According to SevenNet-0 (machine-learned potential), AlGa9In2N12 (space group Cm) has a bulk modulus B of 171 GPa.

According to MACE-MPA-0+D3(BJ) (machine-learned potential), Cd4MgSe3Te2 (space group R3m) has a bulk modulus B of 42 GPa.

At the MACE-MPA-0 (machine-learned potential) level, Cr2N2NbW (space group P4/nmm) shows a bulk modulus B of 273 GPa.

According to PET-OMAD-S (machine-learned potential), GeMg2N4Sn (space group Pc) has a bulk modulus B of 137 GPa.

At the GGA-PBE level, Cs3KSe6 (space group Cm) shows a bulk modulus B of 10 GPa.

At the MACE-MPA-0 (machine-learned potential) level, ZnSiS3 (space group Cc) shows a bulk modulus B of 39 GPa.

According to PET-MAD-S 1.6 (machine-learned potential), AsGaInN (space group R3m) has a bulk modulus B of 89 GPa.

At the PET-OMAD-S (machine-learned potential) level, GeHfSi3TiZr2 (space group Pm) shows a bulk modulus B of 136 GPa.